{"formula": "LaIrAl", "sg": "#189", "case": "substitutional Ga impurity at the Al site, 16.7% Ga doping", "xc": "r2SCAN meta-GGA", "density of states N(E) averaged over approximately EF ± 0.4 eV [states/eV per atom]": 0.650}